NaLiCuAs [Ama2] by HSEsol → theoretical band gap 0.90 eV
ordered Al0.75In0.25N [Amm2] by r2SCAN+D3(BJ) → theoretical band gap 2.63 eV
Ni2SeTe2 [P-1], (010) surface, 10.6 Å film by BLYP → theoretical band gap 0.00 eV
LiAlP2S6 [C2/c], 2D sheet, 2 monolayers by HSE06+D3 → theoretical band gap 3.86 eV
ordered MgS0.2Se0.8 [Immm] by hybrid DFT (HSE06) → theoretical band gap 2.69 eV
TiCo5Al4 [P4/mmm], (101) surface plane, 5.6 Å thick layer by DFT (PBEsol) → theoretical band gap 0.00 eV
Nb2WSi2 [P4/mbm], (100) surface plane, 9.8 Å thick layer by HISS+SOC → theoretical band gap 0.00 eV
RhPCl2 [P3m1] by HISS → theoretical band gap 3.59 eV
Ta2Si [Pnma] by HSE12s → theoretical band gap 0.00 eV; vs experimental value: Ta2Si (I4/mcm): band gap 0 eV (metallic, no gap)
Sc6Sn2N [Fm-3m], (111) surface plane, 15.4 Å thick layer by HSE12 → theoretical band gap 0.00 eV
LaZr2Sn [Cmcm] by hybrid DFT (HSE06) → theoretical band gap 0.00 eV
SrBiF5 [C2/c], (110) surface plane, 8.4 Å thick layer by hybrid DFT (HSE06) → theoretical band gap 6.53 eV
Sr2LaF8 [Immm] by DFT (r2SCAN) → theoretical band gap 0.00 eV
ZrTi3Nb3 [P21/m], (110) surface plane, 7.7 Å thick layer by rMS-RPBEl → theoretical band gap 0.00 eV
ordered GaP0.6Sb0.4 [Imm2] by r2SCAN+D3(BJ) → theoretical band gap 0.62 eV
CaTl2Br4 [C2/m], (100) surface plane, 12.2 Å thick layer by hybrid DFT (HSE06) → theoretical band gap 4.33 eV
MoCr [Fd-3m] by hybrid DFT (HSE06) → theoretical band gap 0.00 eV
LaFeSi2 [R-3m] by AM05 → theoretical band gap 0.00 eV
ordered PtS1.5Se0.5 [P2/m] by optB88-vdW → theoretical band gap 0.46 eV
Pd5Sn [Cmmm], (010) surface plane, 11.4 Å thick layer by HISS → theoretical band gap 0.00 eV
CsNiBr3 [P63/mmc], (11-20) surface, 7.4 Å film by HISS → theoretical band gap 4.32 eV
Ag3Au3O4 [R-3m] by mTASK → theoretical band gap 0.00 eV
Au2SiTe4 [I-42m], (101) surface plane, 5.2 Å thick layer by r2SCAN+SOC → theoretical band gap 0.00 eV
Ti2Cu3Si [P63/mmc], (10-10) surface plane, 12.6 Å thick layer by hybrid DFT (HSE06) → theoretical band gap 0.00 eV